First-principles data

With PBEsol, we obtain for Fe_{Cd} in chalcopyrite CdGeAs2 (1/8 substitution) (remark: doubtful: the moment doesn't fit the electron count, so bands are partly filled on this k-mesh) a net spin moment of the cell of 3.852 μB and a largest spin moment on one atom of 2.881 μB.
With r2SCAN, we obtain for neutral V_{Fr} in orthorhombic MgFr2S2 (Ibam) (30-site supercell) a net spin moment of the cell of 1 μB and a largest spin moment on one atom of 0.112 μB.
With r2SCAN, we obtain for Fe_{Si} in orthorhombic Ba2SiO4 (Pnma) (1/4 substitution) a net spin moment of the cell of 4 μB and a largest spin moment on one atom of 2.903 μB.
With r2SCAN+D3(BJ), we obtain for neutral V_{Zn} (site 3 of 4) in rhombohedral Zn4Mg3S2Se5 (R3m) (42-site supercell) (remark: doubtful: the moment doesn't fit the electron count, so bands are partly filled on this k-mesh) a net spin moment of the cell of 1.747 μB and a largest spin moment on one atom of 0.304 μB.